Relaxed structures from a DFT study of Ni on In's site at the perfect screw dislocation in InP (F-43m)

They can include metastable forms and reference structures, such as a clean host or a free molecule. Learned potentials proposed many of the starting structures, and made any amorphous part.

The defect in the dipole's cell (In287NiP288, charge -1, net moment 2 μB), relaxed in r2SCAN:
576
Lattice="22.1075 -20.4519 2.0873 21.4886 20.4519 -2.0897 0 0 16.707" pbc="T T T"
In 31.323 10.634 -1.021
P 14.397 9.736 -0.806
P 28.896 9.844 -0.794
In 14.394 7.181 -0.709
In 16.795 10.635 -0.652
P 26.493 6.428 -0.603
P 21.646 9.81 -0.567
In 24.056 10.68 -0.61
P 16.781 13.196 -0.639
In 26.457 14.109 -0.634
P 19.25 6.383 -0.543
In 21.658 7.253 -0.521
P 24.047 13.238 -0.536
In 19.194 14.036 -0.51
In 19.282 3.831 -0.383
P 19.174 16.586 -0.348
In 21.57 17.463 -0.323
In 42.368 0.418 0.029
P 21.498 20.01 -0.022
In 6.02 0.498 0.108
In 31.273 0.542 0.175
P 26.779 -3.796 0.399
In 14.698 -3.075 0.412
P 5.918 3.038 0.416
In 29.207 -2.926 0.487
In 37.405 3.733 0.451
P 35.023 2.778 0.627
P 12.346 -4.049 0.738
In 8.326 3.852 0.677
In 12.284 -6.568 0.82
P 8.331 6.418 0.781
P 31.637 -7.21 0.851
In 32.56 7.215 0.92
P 10.751 9.782 1.014
P 32.553 9.781 1.031
In 10.748 7.219 1.128
P 9.837 -7.256 1.186
In 34.04 -6.358 1.219
In 13.175 10.598 1.245
P 34.019 -3.77 1.316
In 30.133 3.956 1.325
P 30.118 6.491 1.252
In 27.692 10.699 1.327
P 13.232 2.893 1.377
P 15.615 6.346 1.416
P 27.693 13.264 1.418
P 11.15 -0.614 1.521
In 18.021 7.223 1.524
In 25.283 7.282 1.491
P 18.008 9.783 1.456
P 25.277 9.841 1.467
In 20.42 10.642 1.521
In 15.584 14.015 1.462
P 4.939 -3.784 1.648
In 36.478 -3.039 1.558
In 7.337 -2.879 1.568
P 27.746 3.014 1.629
In 15.629 3.787 1.58
P 22.874 6.41 1.574
P 20.407 13.197 1.578
In 22.814 14.067 1.572
P 20.495 2.973 1.738
In 22.897 3.853 1.729
P 22.781 16.62 1.751
P 36.263 -0.498 1.969
In 13.459 0.384 2.001
In 27.714 0.449 1.972
P 18.202 -0.465 2.11
P 25.338 -0.417 2.058
In 20.594 0.427 2.058
In 38.693 0.376 2.087
In 2.383 0.456 2.085
P 7.237 -0.356 2.174
P 20.808 -17.485 2.409
In 23.205 -16.598 2.414
P 23.111 -3.834 2.384
In 18.284 -3.015 2.383
In 25.519 -2.953 2.434
P 15.885 -3.895 2.525
P 38.65 2.92 2.508
In 4.718 3.878 2.522
P 23.182 -14.043 2.565
In 18.326 -13.269 2.607
In 25.589 -13.173 2.643
In 20.734 -9.827 2.613
P 20.728 -7.267 2.557
In 23.135 -6.389 2.563
P 15.918 -14.148 2.715
P 18.327 -10.705 2.669
P 25.591 -10.612 2.669
P 28.008 -7.175 2.717
In 15.893 -6.451 2.665
P 30.478 -3.753 2.7
In 11.034 -3.021 2.698
In 28 -9.734 2.81
P 9.553 3.125 2.838
In 33.802 3.746 2.817
In 13.486 -9.864 2.887
P 13.489 -7.307 2.923
In 30.434 -6.326 2.898
P 33.787 6.323 2.952
In 9.484 0.589 3.089
In 31.293 0.579 3.123
In 31.332 10.661 3.157
P 35.287 -7.302 3.292
In 8.625 -6.336 3.319
P 11.984 6.349 3.269
P 31.36 3.115 3.384
In 11.989 3.779 3.39
In 28.908 7.289 3.385
P 14.381 9.766 3.383
P 28.908 9.849 3.393
P 8.661 -3.76 3.519
In 32.864 -3.018 3.503
In 14.394 7.206 3.474
In 16.795 10.619 3.54
In 26.451 14.098 3.537
P 19.236 6.372 3.634
P 26.497 6.437 3.573
P 21.639 9.802 3.61
In 24.049 10.671 3.568
P 16.782 13.175 3.574
P 24.041 13.229 3.641
P 37.675 -3.885 3.681
P 16.853 2.924 3.718
In 26.524 3.879 3.701
In 21.647 7.244 3.654
In 19.191 14.038 3.675
In 3.693 -2.951 3.784
In 40.074 -3.02 3.844
P 24.12 3.006 3.829
In 19.26 3.813 3.796
P 19.156 16.592 3.851
In 21.557 17.471 3.869
P 29.042 -0.358 4.049
P 40 -0.469 4.116
In 16.896 0.386 4.134
In 24.189 0.458 4.138
P 14.457 -0.487 4.248
P 3.534 -0.415 4.166
P 21.81 -0.44 4.157
In 35.268 0.37 4.212
In 42.388 0.417 4.166
P 21.46 20.019 4.17
In 5.905 0.455 4.25
P 24.426 -17.449 4.483
In 19.567 -16.654 4.518
P 19.502 -3.872 4.479
In 21.902 -2.987 4.454
In 19.52 -6.427 4.642
P 26.749 -3.782 4.576
In 14.634 -3.033 4.587
P 5.943 3.018 4.596
In 37.43 3.771 4.647
P 19.552 -14.093 4.681
P 26.803 -14.019 4.737
In 21.959 -13.213 4.66
P 21.956 -10.652 4.704
In 24.366 -9.777 4.744
P 17.117 -7.304 4.738
P 24.361 -7.217 4.672
In 29.154 -2.88 4.653
P 32.956 -0.616 4.698
In 14.712 -13.291 4.837
In 17.119 -9.862 4.771
In 26.773 -6.341 4.771
P 35.034 2.881 4.846
In 29.211 -13.166 4.923
P 14.715 -10.734 4.93
P 29.209 -10.612 4.915
P 12.193 -3.78 4.888
In 8.325 3.965 4.9
P 31.637 -7.246 5.033
In 12.23 -6.375 4.989
P 8.316 6.498 4.972
In 31.631 -9.803 5.149
In 32.55 7.199 5.088
P 10.752 9.793 5.196
P 32.549 9.768 5.2
In 10.755 7.233 5.304
P 9.833 -7.221 5.367
In 34.088 -6.563 5.397
P 30.13 6.411 5.439
P 34.15 -4.046 5.476
In 30.133 3.842 5.542
In 13.172 10.603 5.466
In 27.68 10.7 5.501
P 13.214 2.829 5.59
P 15.608 6.32 5.59
P 18.006 9.774 5.646
P 25.272 9.832 5.643
P 27.675 13.255 5.598
In 7.356 -2.926 5.721
P 22.869 6.408 5.749
In 18.014 7.212 5.707
In 25.278 7.272 5.669
In 20.419 10.64 5.7
In 15.579 14.003 5.675
In 22.817 14.072 5.748
P 4.941 -3.8 5.822
In 36.504 -3.082 5.819
P 27.72 3.036 5.807
In 15.614 3.755 5.768
P 20.409 13.198 5.759
P 20.497 2.971 5.907
In 22.9 3.854 5.899
P 22.781 16.627 5.932
In 9.459 0.551 6.042
In 27.828 0.495 6.114
P 18.195 -0.478 6.205
P 36.571 -0.54 6.176
P 25.423 -0.395 6.237
In 20.579 0.422 6.195
P 7.12 -0.417 6.303
In 38.902 0.394 6.275
In 2.364 0.454 6.299
In 13.354 0.346 6.434
In 18.27 -3.023 6.54
P 20.805 -17.489 6.578
In 23.202 -16.606 6.584
P 23.119 -3.824 6.573
In 25.524 -2.934 6.626
P 23.183 -14.049 6.739
P 20.734 -7.258 6.741
In 23.143 -6.381 6.745
P 15.873 -3.91 6.656
P 38.687 2.924 6.681
In 4.712 3.876 6.674
In 18.336 -13.251 6.788
In 25.589 -13.175 6.821
P 25.583 -10.618 6.844
In 20.74 -9.817 6.795
In 15.889 -6.466 6.824
P 30.416 -3.795 6.841
P 15.929 -14.12 6.906
P 18.332 -10.69 6.854
P 27.99 -7.203 6.887
In 13.48 -9.871 7.023
In 27.997 -9.76 6.982
P 13.477 -7.312 7.019
P 32.952 -0.618 6.96
P 9.542 2.987 6.968
In 33.747 3.765 7.035
In 30.407 -6.353 7.065
In 11.039 -3.131 7.13
P 33.771 6.336 7.137
In 31.325 10.631 7.335
In 32.852 -3.134 7.446
P 11.97 6.343 7.441
In 8.605 -6.359 7.512
In 11.94 3.778 7.542
In 28.899 7.29 7.532
P 35.274 -7.298 7.556
P 11.15 -0.614 7.611
P 31.346 2.983 7.608
In 14.393 7.174 7.649
P 14.397 9.727 7.559
P 28.897 9.843 7.559
P 8.611 -3.799 7.732
In 16.794 10.624 7.731
In 24.056 10.679 7.743
In 26.457 14.107 7.719
P 19.25 6.382 7.811
P 26.495 6.428 7.75
In 21.658 7.252 7.833
P 21.646 9.809 7.787
P 16.777 13.181 7.784
P 24.047 13.237 7.818
P 16.886 2.936 7.9
In 26.517 3.87 7.906
In 19.186 14.037 7.857
P 37.652 -3.902 7.958
In 3.699 -2.939 7.957
P 24.109 3.004 8.006
In 19.282 3.83 7.97
In 40.05 -3.031 8.057
P 19.131 16.584 8.06
In 21.537 17.458 8.054
In 35.161 0.318 8.151
P 3.617 -0.399 8.344
P 21.773 -0.432 8.323
P 28.924 -0.418 8.274
In 17.101 0.408 8.306
In 24.17 0.454 8.281
P 21.488 20.007 8.339
P 14.77 -0.534 8.399
P 39.99 -0.483 8.38
In 42.369 0.414 8.386
In 6.017 0.496 8.463
In 31.269 0.544 8.541
In 21.882 -2.979 8.628
P 24.417 -17.447 8.662
In 19.591 -16.637 8.698
P 19.478 -3.864 8.652
In 21.968 -13.21 8.835
In 19.508 -6.421 8.819
P 26.754 -3.799 8.757
In 14.699 -3.076 8.765
P 5.916 3.036 8.771
In 37.413 3.737 8.809
P 19.563 -14.083 8.857
P 26.805 -14.018 8.916
P 21.96 -10.653 8.881
In 24.369 -9.78 8.923
P 17.099 -7.292 8.918
P 24.361 -7.224 8.851
In 26.772 -6.353 8.947
In 29.172 -2.927 8.859
In 14.698 -13.268 9.02
In 17.105 -9.854 8.951
P 35.016 2.81 8.987
In 8.325 3.852 9.032
In 29.207 -13.143 9.133
P 14.689 -10.701 9.108
P 29.214 -10.59 9.105
P 12.347 -4.05 9.091
P 8.329 6.418 9.135
P 31.631 -7.214 9.207
In 12.285 -6.569 9.174
In 31.641 -9.779 9.332
In 32.564 7.206 9.285
P 10.751 9.783 9.369
P 32.555 9.775 9.389
P 9.838 -7.259 9.54
In 10.747 7.22 9.483
In 34.031 -6.361 9.589
P 30.118 6.491 9.607
In 13.173 10.607 9.603
P 33.998 -3.774 9.685
P 13.232 2.892 9.732
In 30.135 3.956 9.679
In 27.693 10.698 9.68
P 15.616 6.342 9.774
In 25.284 7.281 9.844
P 18.015 9.771 9.824
P 25.279 9.84 9.819
P 27.695 13.262 9.77
In 7.337 -2.879 9.92
P 11.15 -0.615 9.874
In 15.629 3.784 9.936
P 22.875 6.408 9.927
In 18.024 7.215 9.883
In 20.423 10.642 9.877
P 20.411 13.195 9.936
In 15.552 14.1 9.856
In 22.815 14.065 9.926
P 4.938 -3.785 10.001
P 27.747 3.016 9.983
In 36.447 -3.066 10.094
P 20.496 2.97 10.09
In 22.898 3.851 10.082
P 22.782 16.617 10.106
P 36.258 -0.508 10.333
In 27.714 0.451 10.327
P 25.337 -0.417 10.413
In 13.459 0.383 10.355
In 20.594 0.425 10.412
In 2.375 0.452 10.442
P 18.202 -0.466 10.463
P 7.237 -0.357 10.528
In 38.688 0.37 10.457
P 23.104 -3.835 10.741
In 18.284 -3.015 10.738
P 20.806 -17.488 10.763
In 23.205 -16.601 10.769
In 25.51 -2.952 10.797
P 23.181 -14.045 10.92
P 20.727 -7.267 10.911
In 23.134 -6.389 10.919
P 15.884 -3.896 10.879
P 38.648 2.915 10.863
In 4.715 3.878 10.877
In 18.327 -13.267 10.963
In 25.588 -13.175 10.998
P 18.326 -10.704 11.023
P 25.589 -10.614 11.023
In 20.734 -9.826 10.968
In 15.893 -6.452 11.02
P 30.469 -3.757 11.05
P 15.918 -14.145 11.068
P 28.002 -7.179 11.07
In 11.035 -3.022 11.051
In 13.487 -9.866 11.243
In 27.998 -9.736 11.165
P 9.554 3.126 11.191
In 33.81 3.718 11.206
P 13.489 -7.309 11.277
In 30.424 -6.325 11.253
P 33.792 6.302 11.316
In 9.484 0.59 11.441
In 31.297 0.578 11.49
In 31.333 10.659 11.512
P 11.985 6.352 11.622
P 35.283 -7.298 11.651
In 8.626 -6.337 11.672
P 31.358 3.115 11.741
In 11.989 3.781 11.744
In 28.908 7.288 11.741
P 14.382 9.771 11.736
P 28.908 9.849 11.748
In 14.394 7.211 11.828
P 8.662 -3.761 11.87
In 32.861 -3.065 11.904
P 26.498 6.437 11.927
In 16.792 10.633 11.894
In 24.053 10.67 11.921
P 16.779 13.184 11.925
In 26.455 14.098 11.889
P 19.241 6.364 11.989
In 21.65 7.242 12.007
P 21.644 9.798 11.962
P 24.047 13.227 11.992
In 19.184 14.048 12.028
In 3.693 -2.951 12.135
P 16.854 2.922 12.072
In 26.525 3.879 12.056
P 24.121 3.006 12.183
In 19.262 3.807 12.151
P 19.155 16.598 12.201
In 21.55 17.471 12.217
P 37.52 -3.817 12.298
In 39.954 -3.032 12.251
P 29.041 -0.362 12.401
P 39.983 -0.473 12.486
P 3.534 -0.415 12.52
P 21.81 -0.44 12.512
In 16.896 0.385 12.488
In 42.367 0.41 12.526
In 24.189 0.459 12.493
P 21.461 20.019 12.522
P 14.457 -0.487 12.602
In 35.312 0.258 12.635
In 5.905 0.456 12.603
P 24.423 -17.452 12.839
P 19.5 -3.874 12.834
In 21.9 -2.987 12.812
In 19.565 -16.657 12.874
P 26.752 -3.781 12.932
In 14.633 -3.034 12.941
P 5.944 3.02 12.949
P 19.551 -14.096 13.035
In 21.957 -13.215 13.014
P 24.36 -7.218 13.026
In 19.519 -6.429 12.998
In 29.161 -2.885 13.011
In 37.421 3.752 13.011
P 26.804 -14.018 13.092
P 21.955 -10.654 13.058
In 17.118 -9.865 13.127
In 24.365 -9.778 13.098
P 17.116 -7.307 13.093
In 26.773 -6.34 13.125
P 32.946 -0.631 13.053
In 14.711 -13.298 13.196
P 12.193 -3.781 13.242
P 35.045 2.81 13.221
In 29.212 -13.161 13.277
P 14.714 -10.739 13.286
P 29.215 -10.606 13.269
In 12.23 -6.376 13.344
In 8.326 3.969 13.253
P 8.319 6.502 13.325
P 31.645 -7.231 13.381
In 32.553 7.193 13.445
In 31.638 -9.787 13.502
P 10.758 9.804 13.546
P 32.549 9.764 13.554
P 9.833 -7.222 13.721
In 34.085 -6.482 13.735
In 10.757 7.243 13.656
P 34.34 -3.978 13.781
P 30.13 6.41 13.794
In 13.175 10.632 13.81
P 13.214 2.83 13.942
In 30.134 3.841 13.901
P 15.609 6.321 13.942
In 27.68 10.7 13.854
In 25.279 7.273 14.023
P 18.013 9.769 13.988
P 25.272 9.832 13.998
In 20.423 10.641 14.049
P 27.675 13.256 13.952
In 15.561 14.114 13.977
In 7.361 -2.924 14.071
In 15.614 3.756 14.121
P 22.87 6.408 14.103
In 18.016 7.209 14.057
P 20.417 13.196 14.102
In 22.823 14.071 14.097
P 4.948 -3.8 14.169
Ni 36.43 -3.124 14.227
P 27.721 3.035 14.161
P 20.498 2.97 14.262
In 22.9 3.854 14.253
P 22.8 16.627 14.268
In 9.46 0.554 14.394
P 36.594 -0.824 14.529
In 20.579 0.421 14.55
In 27.83 0.493 14.466
P 18.195 -0.478 14.559
P 25.424 -0.395 14.591
In 38.82 0.34 14.639
P 7.122 -0.416 14.654
In 2.363 0.455 14.651
In 13.354 0.347 14.788
P 20.799 -17.494 14.934
In 23.196 -16.609 14.94
P 23.122 -3.824 14.929
In 18.269 -3.023 14.895
P 15.872 -3.911 15.011
In 25.529 -2.935 14.983
P 38.669 2.888 15.04
In 4.712 3.878 15.026
P 23.182 -14.051 15.093
In 18.332 -13.26 15.144
In 20.738 -9.82 15.149
P 20.734 -7.261 15.096
In 23.143 -6.382 15.1
In 25.588 -13.174 15.175
P 18.331 -10.698 15.208
P 25.586 -10.617 15.198
P 27.995 -7.198 15.24
In 15.888 -6.467 15.178
P 30.47 -3.787 15.18
P 15.925 -14.134 15.262
In 28 -9.756 15.334
P 32.954 -0.613 15.307
P 9.544 2.99 15.32
In 13.48 -9.874 15.377
P 13.476 -7.313 15.373
In 30.414 -6.343 15.411
In 33.762 3.747 15.388
In 11.04 -3.13 15.484
P 33.772 6.324 15.491
In 32.948 -3.142 15.731
P 11.972 6.347 15.792
P 35.277 -7.269 15.886
In 8.604 -6.356 15.864
In 11.941 3.782 15.894
In 28.898 7.291 15.885
P 11.15 -0.613 15.965
P 31.351 2.984 15.965
P 8.611 -3.797 16.085
P 37.606 -3.777 16.079
In 3.712 -2.937 16.303
P 16.886 2.937 16.253
In 26.516 3.87 16.259
In 40.016 -3.025 16.391
In 35.223 0.275 16.429
P 24.109 3.004 16.36
P 28.927 -0.418 16.626
In 24.171 0.455 16.634
P 39.996 -0.476 16.73
P 3.621 -0.397 16.694
P 21.773 -0.432 16.678
In 17.101 0.409 16.66
P 14.77 -0.533 16.753
P 24.417 -17.447 17.015
P 19.479 -3.864 17.006
In 21.882 -2.98 16.982
In 19.572 -16.659 17.052
P 19.557 -14.099 17.211
In 21.961 -13.217 17.188
P 21.959 -10.657 17.234
P 24.365 -7.223 17.204
In 19.507 -6.422 17.173
P 26.806 -14.016 17.269
In 17.104 -9.856 17.304
In 24.368 -9.781 17.276
P 17.099 -7.294 17.271
In 26.777 -6.351 17.3
In 14.696 -13.273 17.374
In 29.209 -13.141 17.486
P 14.689 -10.704 17.461
P 29.217 -10.587 17.458
In 31.644 -9.775 17.682
